RaNiO(O2) (P21/m, no. 11) by HSE => largest atomic magnetic moment 1.68 Bohr magnetons
Na3AgGaVO4 (R3m, no. 160) by r²SCAN => largest atomic magnetic moment 1.57 Bohr magnetons, net magnetization 0.00 T, magnitude of the spin polarization at the Fermi level 0.00 %, energy by which FM order is favored over the best competing order -52 meV per magnetic atom
LuZr2Ti3CuTe2 (Amm2, no. 38) by r2SCAN+rVV10 (remark: the magnetic order is undecided) => largest atomic magnetic moment 0.40 Bohr magnetons, net magnetization 0.00 T, magnitude of the spin polarization at the Fermi level 0.00 %, energy by which FM order is favored over the best competing order -1 meV per magnetic atom
GaMo4Se4S4 (F-43m) by r²SCAN (remark: the magnetic order is undecided) => largest atomic magnetic moment 0.18 Bohr magnetons, net magnetization 0.05 T, energy by which FM order is favored over the best competing order 0.0 meV per magnetic atom